| Formula | System | Theory | Remark | Electron-impact TICS at 200 eV [Å²] | Electron-impact TICS at 500 eV [Å²] | Electron-impact TICS at 1000 eV [Å²] |
|---|---|---|---|---|---|---|
| gaseous WF5(OEt) | name: ethoxopentafluorotungsten | binary-encounter-Bethe (BEB) theory on G0W0 levels//ωB97X-D3(BJ) | not checked against measurements | 14.8 | 9.54 | 6.01 |
| gaseous SOF2 | name: thionyl fluoride | binary-encounter-Bethe (BEB) theory on G0W0 levels//ωB97X-D3(BJ) | not checked against measurements | 5.71 | 3.71 | 2.34 |
| gaseous BHFCl | name: chlorofluoroborane | binary-encounter-Bethe (BEB) theory on G0W0 levels//ωB97X-D3(BJ) | not checked against measurements | 5.06 | 3.07 | 1.89 |
| gaseous SeO2F | name: fluorodioxoselenium | binary-encounter-Bethe (BEB) theory on G0W0 levels//ωB97X-D3(BJ) | not checked against measurements | 6.32 | 4.00 | 2.50 |